When W2Fe6SiGe3 [I4mm] (-2.4% isotropic strain within the (001) plane) is calculated with MVS, the density of states within about 0.4 eV of the Fermi energy is 0.660 states/eV per atom.